Calculated properties

1. HfZrBiSb (space group P3̄m1): r2SCAN+rVV10 reflectance at 450 nm 47 %, reflectance at 550 nm 45 %, reflectance at 633 nm 48 %, reflectance at 650 nm 49 %
2. Sc₆Ni₂Pt (space group Immm): r2SCAN reflectance at 450 nm 49 %, reflectance at 550 nm 55 %, reflectance at 633 nm 57 %, reflectance at 650 nm 57 %
3. Ta₂PtGa₃ (space group P6₃/mmc): r2SCAN reflectance at 450 nm 50 %, reflectance at 550 nm 48 %, reflectance at 633 nm 47 %, reflectance at 650 nm 47 %
4. Sr₂Au (space group Pnnm): r2SCAN reflectance at 450 nm 71 %, reflectance at 550 nm 65 %, reflectance at 633 nm 67 %, reflectance at 650 nm 67 %
5. Er4Ir7Ge6 (space group Im-3m): r2SCAN reflectance at 450 nm 50 %, reflectance at 550 nm 50 %, reflectance at 633 nm 47 %, reflectance at 650 nm 46 %
6. Mn₄Co₃Ni (space group P4/mmm): r2SCAN reflectance at 450 nm 53 %, reflectance at 550 nm 47 %, reflectance at 633 nm 45 %, reflectance at 650 nm 45 %
7. Y₃Mg₃IrZn₂ (space group P6̄2m): r2SCAN reflectance at 450 nm 42 %, reflectance at 550 nm 59 %, reflectance at 633 nm 58 %, reflectance at 650 nm 59 %
8. Zr2Ru5AlSi2 (space group P4/mbm): r2SCAN reflectance at 450 nm 51 %, reflectance at 550 nm 49 %, reflectance at 633 nm 53 %, reflectance at 650 nm 52 %